First-principles data

We ran rev-vdW-DF2 on Ni(dmap)2 adsorbed on Ni-terminated δ-Ni2Si(100) (axes b < a < c) precovered with 5.1 I per nm² (1.57 nm² cell, dmap: 1-dimethylamino-2-propoxide) and found that its net QTAIM charge on the adsorbate is 0.35 e, its work-function difference between the surface with and without the adsorbate is -1.15 eV and its wavenumber of the stiffest harmonic adsorbate mode is 3058 cm^-1.

We ran ωB97M-V//ωB97X-D3(BJ) on the gas-phase dissociative electron attachment e⁻ + PFCl2 → PFCl + Cl⁻ (remark: not checked against measurements) and found that its 0 K thermochemical threshold energy is -0.06 eV.